We ran HISS on monoclinic AlNbO4 and found that its calculated band gap Eg is 5.91 eV.
We ran r²SCAN on In2AlGaB2As6 in No. 1 (cell parameters taken from In2AlGaB2P6) and found that its calculated band gap Eg is 0.49 eV.